{"compound": "low-density a-InGaZnO4 model with ρ = 5.53 g·cm⁻³", "system": "Zn atom (neighbours O at 1.94, 1.97, 2.04, 2.18 and 2.26 Å; nearest metal Zn at 2.81 Å; 4.53 Å from the defect) at an O vacancy (charge +1; the missing O was bonded to 1 In, 1 Ga and 1 Zn; nearest metals Ga at 1.9 Å, In at 2.1 Å, Zn at 2.7 Å, Zn at 2.8 Å and Zn at 3.4 Å)", "method": "LAK on r2SCAN geometries", "remark": "a learned potential made the glass; it may ionize in a larger cell; this form is never the stable one in HSE06", "l = 0 component of the spin population in the atom's PAW augmentation sphere [electrons]": 0.006, "p-orbital spin population in the atom's PAW sphere [electrons]": 0.004, "on-site d spin population (PAW sphere) [electrons]": 0.002}